DFT results

MoFe<sub>4</sub> [I4/m] by r²SCAN (remark: doubtful) => net spin moment 1.79 μB per atom
Y<sub>2</sub>ScInN<sub>4</sub> [P4/mmm], (001) biaxial strain, ε<sub>∥</sub> = +3%, ε<sub>⊥</sub> = 0 by HSEsol => calculated band-gap energy 0.19 eV
Ba<sub>2</sub>PdCuSb<sub>2</sub> [P-6m2] by mBEEF => calculated band-gap energy 0.00 eV
Sc<sub>3</sub>Al<sub>2</sub>GaN<sub>6</sub> [P3m1] by GGA-PBEsol => static dielectric constant 12.2